First-principles data

According to BEEF-vdW, AsSSc4SeTe [#10] (remark: doubtful: it includes the strain energy of another functional's geometry) has a ΔH_f of -1.49 eV atom⁻¹.
At the r2SCAN meta-GGA level, Cu2Ga2O5Se2Sr3 [#139] (+1% uniaxial strain parallel to [100]) shows a mean atomic volume of 15.1 Å³ per atom.
According to SevenNet-0 (machine-learned potential), AuGeRh2 [#225] (in the Rh2CuGe lattice) has a shear modulus (VRH average) of 33.68 GPa, a polycrystalline Young's modulus (Hill) of 98.01 GPa, an elastic constant C11 of 386.4 GPa, an elastic constant C12 of 351.0 GPa, an elastic constant C44 of 51.79 GPa and a Poisson's ratio ν_H in the Hill approximation of 0.455.
According to DFT (PBEsol), Tl4IrS4 [C2/m] has a B_0 of 51 GPa.